* TaFePt2 (P4/mmm), Mo substituting for Fe, 1 in 8: OFR2 (remark: doubtful: it includes the strain energy of another functional's geometry) ΔE_sub -0.27 eV
* Ti2IrAl8 (P4/mmm, #123): r2SCAN meta-GGA mean density of states in a window of roughly ±0.4 eV centred on EF 0.428 states/eV per atom
* ZrTi2NiSi4 (Pm, #6), Hf substitutional on Zr, 1/4 substitution: HSE06 hybrid DFT mean density of states in a window of roughly ±0.4 eV centred on EF 0.385 states/eV per atom
* HfZrAg (I4mm), (100) surface, 4.8 Å film: HSE06 hybrid DFT calculated energy band gap 0.00 eV
* Ti2FeCoSb2(110) (I-42d, #122), 6.2 Å slab: DFT (PBEsol) average distance from each atom to its closest neighbor 2.421 Å, extent of the slab's atomic coordinates along the surface normal 4.382 Å, shortest interatomic distance 2.349 Å
* Ru4FeGa5 (P4/mmm), (110) surface, 6.3 Å film: HSE06 hybrid DFT calculated energy band gap 0.00 eV
* Mg4ScZn5 (P4/mmm), (110) surface, 4.6 Å film: r2SCAN meta-GGA (remark: doubtful: the cells may differ in a second way, such as a distortion that only some of them made, so their differences needn't come from the stated change) mean density of states in a window of roughly ±0.2 eV centred on EF 0.391 states/eV per atom
* copper(II) molybdate-III (P-1, #2): r²SCAN+D3(BJ)-ATM (remark: not the ground state) maximum local spin moment 0.686 μ_B
* dimagnesium carbide (Mg2C) (Fm-3m, #225), Rh substitutional on Mg, 3.85% Rh doping: vdW-DF-cx (remark: doubtful: the moment doesn't fit the electron count, so bands are partly filled on this k-mesh) net magnetic moment of the simulation cell (spin only) 2.82 μ_B, maximum local spin moment 1.026 μ_B
* Cr2Co (I4/mmm, #139), neutral Co vacancy defect, supercell of 27 atoms, under cobalt-rich conditions: DFT (PBEsol) defect formation energy 2.65 eV
* YFeF6 (C2/m, #12), free-standing 2D crystal, thickness 1 layer: DFT-LDA maximum local spin moment 4.278 μ_B
* CoNi2Au3Sn6 (C2/m, #12), Pd substitutional on Ni, 16.7% Pd doping: DFT (PBEsol) mean density of states in a window of roughly ±0.4 eV centred on EF 0.479 states/eV per atom
* TaWMo, (100) thin film, approximately 13 Å thick, with Nb on the outermost Mo sites: HSE06 hybrid DFT calculated energy band gap 0.00 eV
* VSeSN3Cl2 (P-1): r2SCAN meta-GGA (remark: doubtful: it includes the strain energy of another functional's geometry) ΔEf -0.31 eV atom⁻¹
* germanium carbide (GeC) (P2/m, #10), neutral Ge vacancy defect (site 1 of 2), supercell of 32 atoms, under germanium-rich conditions: mBEEF (remark: doubtful: it includes the strain energy of another functional's geometry) defect formation energy 2.87 eV
* Ba4AgGe(001) (C2/c, #15), 9.2 Å slab: PET-OMAD-S (machine-learned potential) E_surf 0.35 J m-2